Substitutional iron on the copper site (FeCu) in CuAu-type copper indium disulfide (substitution level 1/8) was studied in B1WC (remark: doubtful: the moment doesn't fit the electron count, so bands are partly filled on this k-mesh), where its calculated widest gap in the density of states around E_F equals 0.322 eV, its calculated gap between the highest occupied and lowest unoccupied levels equals 0.000 eV, its cell spin magnetic moment equals 3.25 μB and its maximum local spin moment equals 2.923 μB. In the lab, undoped CuInS2 (chalcopyrite, I-42d) shows a band gap of 1.43 eV.
SnSb4Se7 in P21/m, no. 11 was studied in r²SCAN+rVV10, where its calculated widest gap in the density of states around E_F equals 0.448 eV and its calculated gap between the highest occupied and lowest unoccupied levels equals 0.448 eV.
Within HSE06, SrRuOsO6 in P312, no. 149 (remark: doubtful) is found to have a calculated widest gap in the density of states around E_F of 1.405 eV, a calculated gap between the highest occupied and lowest unoccupied levels of 1.405 eV and a maximum local spin moment of 1.515 μB.
A neutral tellurium vacancy defect (VTe) (site 5 of 5) in CdHg5SeTe5 in P1, no. 1 (24-site supercell) was studied in HSE06, where its calculated widest gap in the density of states around E_F equals 0.745 eV and its calculated gap between the highest occupied and lowest unoccupied levels equals 0.745 eV.